Computed values

When MAX-phase Ta2GaC is calculated with DFT (PBEsol), the ΔH_f is -0.59 eV/atom. We ran TPSS on PdNiSi4 (R-3m, No. 166) and found that its ΔH_f is -0.22 eV/atom. When Ca2SbBr (P4/mmm, No. 123) is calculated with SOGGA, the ΔH_f is -1.39 eV/atom. We ran PET-MAD-S 1.6 (machine-learned potential) on Ba2NF (R-3m) and found that its ΔH_f is -2.02 eV/atom. When Zr2ZnAl3 (P63/mmc) is calculated with PET-OMAD-S (machine-learned potential), the ΔH_f is -0.52 eV/atom. When ordered CaMg1.5Zn0.5 (R-3m, No. 166) is calculated with r2SCAN+D4, the ΔH_f is -0.13 eV/atom. When MgNiO2 (Pmmm, No. 47) is calculated with DFT (PBEsol), the ΔH_f is -1.74 eV/atom. We ran SevenNet-l3i5 (machine-learned potential) on ordered LiCl0.5Br0.5 (I-42d, No. 122) and found that its ΔH_f is -1.74 eV/atom. When Sr2Ag2Al (Immm, No. 71) is calculated with TM, the ΔH_f is -0.19 eV/atom. We ran DFT (r2SCAN) on Sc4Zr2Al2ON (I4/mmm) and found that its ΔH_f is -1.32 eV/atom. We ran revTPSS on LiMgZrAu (F-43m, No. 216) and found that its ΔH_f is -0.36 eV/atom. When Ba2Mg3Ge (R-3m) is calculated with hybrid DFT (HSE06), the ΔH_f is -0.22 eV/atom. When Fe5Sn (P-3m1, No. 164) is calculated with SOGGA11, the ΔH_f is -0.03 eV/atom. When BaNi2As2 (C2/m, No. 12) is calculated with OFR2 (remark: doubtful: it includes the strain energy of another functional's geometry), the ΔH_f is -0.73 eV/atom. When Pd5Zn (Cmmm, No. 65) is calculated with SevenNet-l3i5 (machine-learned potential), the ΔH_f is -0.23 eV/atom. We ran WC on MgZnCdSSe2 (Cc, No. 9) (remark: doubtful: it includes the strain energy of another functional's geometry) and found that its ΔH_f is -0.86 eV/atom. We ran hybrid DFT (HSE06) on Hf2Ti4CN5 (P3m1, No. 156) (remark: doubtful: it includes the strain energy of another functional's geometry) and found that its ΔH_f is -1.66 eV/atom. We ran RPA@r2SCAN on NbRu (Pmmn, No. 59) (remark: doubtful: it includes the strain energy of another functional's geometry) and found that its ΔH_f is 0.07 eV/atom. We ran PET-MAD-S 1.6 (machine-learned potential) on Ga3B2As4Sb (R3m) and found that its ΔH_f is -0.02 eV/atom. When Sr4Ir4CdInSi2 (I4mm, No. 107) is calculated with r2SCAN+rVV10 (remark: doubtful: it includes the strain energy of another functional's geometry), the ΔH_f is -0.55 eV/atom. When Pb6S2Te3Se (Cm, No. 8) is calculated with hybrid DFT (HSE06), the ΔH_f is -0.50 eV/atom. We ran DFT (r2SCAN) on LaSrPdAg (Amm2, No. 38) and found that its ΔH_f is -0.47 eV/atom. We ran RPA@r2SCAN on ordered Sr0.5Ca0.5O2 (C2, No. 5) and found that its ΔH_f is -2.17 eV/atom. When Cd2BeZnS3Se (Pm, No. 6) is calculated with PET-OMAD-S (machine-learned potential), the ΔH_f is -0.70 eV/atom.